Compound, System, Theory, Remark, "Et − Ev (+2/0), a-InGaZnO4 [eV]"
NH-decorated oxygen vacancy close to the a-SiO2/a-InGaZnO4 interface in model 2, "in the amorphous InGaZnO4, 1.3 Å away from interface 2", HISS, one site in one model; includes a wider rearrangement of the stack; its depth differs with its charge; the same calculation in HSE06 missed its lab check, 1.98